Simulation summary

Within RPBE//r²SCAN+rVV10, a neutral N atom on Si's site in clean Si(001)-2×1 (4-dimer supercell) (1.18 nm² cell) (remark: r2SCAN+rVV10 missed its lab check; includes a rearrangement of the surface) is found to have a segregation energy to the first (top) atomic layer from the 9th (negative = energetically favored) of -2.14 eV, a segregation energy from layer 9 to layer 3 (between dimer rows), negative if favorable of 0.06 eV, a third-layer segregation energy under a dimer row, referenced to the ninth layer, negative if favourable of -1.45 eV, a segregation energy from the ninth to the fourth atomic layer (between the dimer rows), negative if favourable of -0.11 eV, an energy of the atom in the fourth layer under a dimer row relative to the ninth layer of -1.50 eV and a segregation energy from the ninth to the sixth atomic layer, negative if favourable of -0.09 eV.